{"formula": "a Si dangling bond (backed by one Ge, one O and one Si) near the interface of HfO2/SiO2 on Si0.5Ge0.5(001) strained to Si", "case": "0.4 Å into the Si0.5Ge0.5 from interface 4, the lower (001) face of Si0.5Ge0.5 against SiO2", "xc": "TASK", "remark": "one site in one model; the same calculation in HSE06 failed its lab check on Si and SiC", "0/-1 trap level above the Si0.5Ge0.5 valence band edge [eV]": 0.29}
{"formula": "a Si dangling bond (backed by two Si and one Ge) near the interface of SiO2 on Si0.5Ge0.5(001) strained to Si", "case": "0.8 Å into the Si0.5Ge0.5 from interface 2", "xc": "HSE06", "remark": "one site in one model; one charge is only metastable; this method failed its lab check on Si and SiC", "+1/0 trap level above the Si0.5Ge0.5 valence band edge [eV]": -0.44, "conduction band minimum of Si0.5Ge0.5 minus the (+1/0) charge transition level [eV]": 1.17, "(+1/0) charge transition level above the VBM of amorphous SiO2 [eV]": 4.24, "thermodynamic transition level (+1/0), energy below the conduction band minimum of amorphous SiO2 [eV]": 3.23}
{"formula": "Si vacancy near the interface of pseudomorphic Si0.5Ge0.5 on Si(001)", "case": "3.4 Å into the Si from interface 1, at a site bonded to 4 Si", "xc": "HISS", "remark": "one site in one model; one charge is only metastable; the same calculation in HSE06 missed its lab check", "+2/+1 trap level above the Si0.5Ge0.5 valence band edge [eV]": -0.34, "+1/0 trap level above the Si0.5Ge0.5 valence band edge [eV]": -0.04}